DFT results

Crystal, Symmetry, Functional, Lattice constant a [Å], Lattice constant b [Å], Lattice constant c [Å]
ordered Mg0.2Zn0.8O, Cm, DFT (PBEsol), 10.69, 3.234, 7.889